Calculated properties

Crystal & Space group & Functional & Formation energy [eV/atom] \\
\hline
Ca$_{3}$GaO & Pm-3m & OFR2 & -1.4 \\